* monoclinic Si4CGe3 (space group C2), Ge-site Bi (site 3 of 3), 1-in-24 replacement: GAM theoretical widest band gap in the vicinity of the Fermi level 0.545 eV, theoretical energy of the lowest unoccupied state relative to the highest occupied state 0.000 eV
* monoclinic Sn2Au3Pd4 (space group C2/m): PET-OMAD-S (machine-learned potential) V/N 16.5 Å^3/atom
* orthorhombic PdK2S2 (space group Immm), Pd-site Sb, 1-in-7 replacement: DFT-HSE06 theoretical widest band gap in the vicinity of the Fermi level 1.224 eV, theoretical energy of the lowest unoccupied state relative to the highest occupied state 1.224 eV, total magnetic moment per cell 1 μ_B, maximum atom-resolved spin moment 0.245 μ_B
* triclinic cadmium pyrophosphate (Cd2P2O7) (space group P-1), neutral P-site vacancy (site 1 of 2), calculated in a cell of 44 atoms: DFT-HSE06 average outward breathing displacement of the defect's nearest neighbours -0.271 Å, max. displacement of host atoms 1.341 Å
* tetragonal ordered Cs0.2Rb0.8Br (space group I4/mmm): PET-OMat-S (machine-learned potential) bulk modulus 12 GPa
* monoclinic InScS3 (space group P21/m), freestanding sheet, 1-layer: r²SCAN+rVV10 energy of cleavage 0.28 J m-2
* cubic PbY3C (space group Pm-3m), Pb-site Ge, 1-in-8 replacement: DFT-HSE06 electronic density of states near the Fermi level (within about 0.4 eV) 0.384 states/eV per atom
* hexagonal In3Rh2Ti3 (space group P-62m), Ti-site Nb, 1-in-9 replacement: DFT-r2SCAN electronic density of states near the Fermi level (within about 0.4 eV) 0.608 states/eV per atom
* Sc5Si2Te2, (001) surface slab, slab thickness of about 11 Å, indexed in the ordered cell, Sc atoms nearest the surface replaced with Y: DFT-r2SCAN workfunction 2.61 eV
* Co4Ga3Ge (space group P4/mmm), (110) surface, 6.0 Å film: DFT-r2SCAN net magnetic moment μ 0.36 μB per atom
* Mg3V2O8 (space group Cmce), W substituting for Mg (site 1 of 2), 1 in 6: DFT-PBEsol (remark: doubtful: the moment doesn't fit the electron count, so bands are partly filled on this k-mesh) total magnetic moment per cell 2.787 μ_B, maximum atom-resolved spin moment 0.717 μ_B
* hexagonal tungsten disilicide, Si-site Ru, 2.78% Ru doping: DFT-r2SCAN theoretical energy of the lowest unoccupied state relative to the highest occupied state 0.000 eV